First-principles data

Task: estimate the DFT-r2SCAN result for orthorhombic Ti5Nb(010) surface (space group Amm2, No. 38) (6.5 Å thin film).
Answer: density of states within about 0.2 eV of the Fermi level 1.472 states/eV per atom

Task: estimate the DFT-r2SCAN result for a neutral Te-on-Nb antisite in ZrNbTe4 (space group P-3m1) (24-atom cell, from the pure elements) (remark: doubtful: it includes the strain energy of another functional's geometry).
Answer: formation energy 3.11 eV

Task: estimate the HSE12 result for a (001) film of indium diiodide (thickness ~11 Å, Cl replacing the outermost I atoms).
Answer: calculated smallest direct gap 3.063 eV

Q: What does r²SCAN+SOC give for Ta4AgAu (space group P1)?
A: The density of states within about 0.4 eV of the Fermi level is 0.778 states/eV per atom.

Q: What does rVV10 give for a sheet of monoclinic InAt3 (space group C2/m, No. 12) (1 monolayer)?
A: The ionization potential is 5.80 eV.

Q: What does DFT-PBEsol give for the neutral O interstitial in trigonal BaMg2FeH8 (space group P-3m1, No. 164) (36-atom supercell)?
A: The calculated widest gap near the Fermi level is 1.441 eV and the calculated gap between filled and empty levels is 1.441 eV.

Q: What does r²SCAN+D4 give for the neutral S vacancy in monoclinic NaLiH2S2 (space group C2, No. 5) (24 atoms per supercell, pure elements as reference) (remark: doubtful: it includes the strain energy of another functional's geometry)?
A: The formation energy is 2.63 eV.

Q: What does DFT-r2SCAN give for the (100) surface of Cs2CuAuI6 (space group I4/mmm) (16.1 Å film)?
A: The ionization potential is 5.88 eV.

Q: What does r²SCAN+rVV10 give for the neutral Ti vacancy (site 3 of 3) in orthorhombic Ti5Te (space group Cmmm, No. 65) (titanium-rich, 36 atoms/cell)?
A: The formation energy is 1.96 eV.

Task: estimate the AK13 result for monoclinic SnGeSTe (space group Pm, No. 6).
Answer: calculated band gap 0.97 eV

Q: What does HSEsol give for the (100) surface of CaPt2Ga2 (space group I4/mmm) (6.1 Å film)?
A: The calculated band gap is 0.00 eV.

Q: What does BEEF-vdW give for neutral Ti on the Mo site (next to 5 S and 1 Se) in monoclinic TiMoS2Se2 (space group Pm, No. 6) (24-atom supercell)?
A: The density of states within about 0.4 eV of the Fermi level is 0.434 states/eV per atom.

Q: What does DFT-PBEsol give for substitutional Br on the Se site (site 2 of 6) in monoclinic Bi3InSe6 (space group P21/m, No. 11) (substituted fraction x = 1/24) (remark: doubtful)?
A: The substitution energy is -0.55 eV.

Q: What does DFT-HSE06 give for orthorhombic Sc2InN3(010) surface (space group Pmmn, No. 59) (9.1 Å thin film)?
A: The calculated smallest direct gap is 2.523 eV.

Task: estimate the BLYP result for orthorhombic Ca3TaN3(001) surface (space group Cmcm, No. 63) (7.6 Å thin film).
Answer: electron affinity 1.83 eV

Q: What does BLYP give for tetragonal Nb2Pd9In (space group P4/mmm, No. 123)?
A: The density of states within about 0.4 eV of the Fermi level is 0.827 states/eV per atom.